PBE predicts that HgZn3Te4 (P3m1) (remark: without LO-TO splitting) has a highest phonon wavenumber at q = 0 (without LO–TO splitting) of 182 cm-1. PBE gives Ni₂GeSi (P2₁, no. 4) (under biaxial strain of -0.8% in the (001) plane) a DOS within ~0.2 eV of EF of 0.370 states/eV per atom.